| crystal | system | theory | remark | result |
|---|---|---|---|---|
| diffusion of H along the fcc Rh Σ5 (310)[001] symmetric tilt GB | - | RPBE | the same calculation in r2SCAN missed its lab check | migration barrier of the interstitial H (along [001]) 0.14 eV; migration barrier of the interstitial H (along [1-30]) 0.09 eV |
| H diffusing along the Rh(111)/TiN(111) CSL interface (Ti termination) | coincidence-site match of 16:13 surface cells, θ = 13.9°, TiN strain -0.4%, -0.4% | RPBE | the same calculation in r2SCAN missed its lab check; an idealized interface | migration barrier of the interstitial H (along [-101]) 0.47 eV; migration barrier of the interstitial H (along [1-21]) 0.47 eV |
| H diffusion in bulk hcp Ru | - | r2SCAN | this method missed its lab check | migration barrier of the interstitial H 0.52 eV |